First-principles data

PBEsol ΔSCF on r2SCAN geometries predicts that Ba on Hf's site next to N on O's site in monoclinic HfO2 (P21/c) (charge -1, on the O site with 3 Hf at 2.04 to 2.14 Å, atom: Ba with 8 O at 2.38 to 3.33 Å and 1 N at 2.66 Å, part of the defect) (remark: such values missed their lab check, which had only other elements) has a core-level Ba 3d binding-energy shift (relative to Ba on Hf's site at charge -2) of 1.20 eV.